DFT results

- AgAlGa₂Y (space group I-4m2): GGA-PBEsol formation energy -0.50 eV atom⁻¹